## melt-quenched amorphous InGaZnO4 (quench rate 3 K/ps), O atom (bonded to 2 Ga and 1 Zn; 3.74 Å from the defect) at an O vacancy holding two H (charge 0; as two H on metals; the missing O was bonded to 1 In, 1 Ga and 1 Zn; nearest metals Zn at 2.1 Å, In at 2.1 Å, Zn at 2.7 Å, Ga at 3.0 Å and Ga at 3.1 Å)
r²SCAN results
remark: not checked against measurements; a learned potential made the glass; with the core hole its sign may differ
ΔEB(O 1s, initial state) with respect to the pristine-film O average: -0.10 eV
O 1s binding energy shift in the initial-state approximation, relative to the same atom without the defect: 0.04 eV